Computed values

| Compound | Space group | Case | Method | Remark | Formation enthalpy [eV] |
|---|---|---|---|---|---|
| RbH₄VO₂F₄ | C2/c | neutral hydrogen self-interstitial (Hᵢ), 24-atom cell, μi = μi(pure element) | r2SCAN | - | 1.58 |
| Ga3BN2As2 | Cm | neutral Ga vacancy (site 3 of 3), 32-atom cell, from the pure elements | r2SCAN+D3(BJ) | - | 1.09 |
| ScIn5N6 | P3m1 | neutral In vacancy (site 5 of 5), 36-atom cell, from the pure elements | WC | doubtful: it includes the strain energy of another functional's geometry | 6.63 |
| Ti₄CO₅ | P1̄ | neutral titanium vacancy (VTi) (next to 2 C and 4 O), 30-atom cell, μi = μi(pure element) | WC | doubtful: it includes the strain energy of another functional's geometry | 4.49 |